compound & symmetry & system & method & electron work function [eV] & measured \\
\hline
D022-TiGa$_{3}$(101) surface & I4/mmm, tetragonal & top layer Ga, then Ga and Ti & r²SCAN & 4.38 & - \\
Heusler Pd$_{2}$TiIn(111) surface & - & top layer half a layer of In, then Pd & r²SCAN & 4.58 & - \\
LaRu2Al2B & P4/mmm & (101) surface, ending in Al over LaRu & r²SCAN & 3.67 & - \\
Sc3Ni4Ge4 & Immm & (001) surface, ending in ScGe2 over Sc & r²SCAN & 4.43 & - \\
tetragonal Y$_{3}$ScAl$_{4}$(001) surface & P4/mmm, tetragonal & top layer Y, then Al, Y, Al and Y & r²SCAN & 3.49 & - \\
orthorhombic Nb$_{5}$B$_{6}$(001) surface & Cmmm, orthorhombic & top layer Nb$_{2}$B$_{4}$, then Nb$_{3}$B$_{2}$ & r²SCAN & 4.35 & - \\
monoclinic V$_{8}$GaC$_{4}$(001) surface & C2/m, monoclinic & top layer Ga, then V & r²SCAN & 4.51 & - \\
orthorhombic La$_{3}$In$_{5}$(001) surface & Cmcm, orthorhombic & top layer half a layer of In, then LaIn$_{3}$ & r²SCAN & 3.75 & - \\
rhombohedral As$_{8}$Te$_{9}$(0001) surface & R$\bar{3}$m, rhombohedral & top layer Te, then As, Te, As, Te, Te, As, Te, As, Te and As & r2SCAN+rVV10 & 4.53 & - \\
tetragonal BaRuZn$_{2}$Ga(001) surface & P4/mmm, tetragonal & top layer BaGa, then RuZn$_{2}$ & r²SCAN & 2.92 & - \\
half-Heusler TiPtSn(110) surface & - & top layer TiPtSn, then TiPtSn & r²SCAN & 4.39 & - \\
rhombohedral BaCu$_{2}$Ga(10$\bar{1}$1) surface & R$\bar{3}$m, rhombohedral & top layer Cu, then Ba & r²SCAN & 2.81 & - \\
NiAs-type MoN & P63/mmc & (0001) surface, ending in half a plane of N over Mo & r²SCAN & 5.74 & MoN (phase not stated): work function 5.33 eV (capacitor top electrode material) \\
B2 TiCo(100) surface & Pm$\bar{3}$m, cubic & top layer Ti, then Co & r²SCAN & 3.89 & - \\
rhombohedral Sc$_{2}$MgO(10$\bar{1}$4) surface & R$\bar{3}$m, rhombohedral & top layer Sc, then MgO & r²SCAN & 3.32 & - \\
hexagonal Ti$_{6}$AlSi(10$\bar{1}$0) surface & P$\bar{6}$m2, hexagonal & top layer TiAl, then 2 Ti & r²SCAN & 4.12 & - \\